palladium tungsten sulfide (PdWS2) in #186, (10-11) surface; r²SCAN+rVV10 (remark: perhaps lowered by a distortion); surface energy 1.24 J/m2
palladium platinum sulfide (PdPt3S4) in #84, (111) surface; r²SCAN+rVV10 (remark: may be polar); surface energy 1.40 J/m2
BaIr2SiP(001) slab in #107, terminated at a different atomic plane; r2SCAN; surface energy 0.90 J/m2
intermetallic Hf2Ga3Bi(010) slab in #63; r2SCAN; surface energy 0.59 J/m2
intermetallic CsBaPtAu(001) slab in #11; PBE; surface energy 0.12 J/m2
intermetallic LaPt4In(110) slab in #216; PBE; surface energy 1.11 J/m2
MgTaO2N(001) slab in #11; r²SCAN+rVV10; surface energy 0.25 J/m2
1H-CaAlSi in P-6m2, (0001) surface; PBE; surface energy 0.90 J/m2
BaNH(001) slab in #129; r²SCAN+rVV10; surface energy 0.18 J/m2
intermetallic YbCuBi(11-22) slab in #186; r²SCAN+rVV10; surface energy 1.08 J/m2
CsCl-type RuSi in Pm-3m, (210) surface; r2SCAN; surface energy 2.00 J/m2
Rh2O3 in Pbcn, (102) surface; r2SCAN; surface energy 1.88 J/m2
intermetallic MoPt(101) slab in #51; r²SCAN+rVV10; surface energy 3.32 J/m2
delta-Ni2Si(201) slab, NM calculation; r2SCAN; surface energy 2.14 J/m2
intermetallic La2YRh2(01-12) slab in #148; r²SCAN+rVV10; surface energy 1.17 J/m2
Heusler Rh2ZrSn(111) slab in #225; r2SCAN; surface energy 1.53 J/m2